Within DFT (r2SCAN), amorphous Co60Ti19B14Si7 (remark: a learned potential made the glass) is found to have a mass density of 7.23 g/cm^3.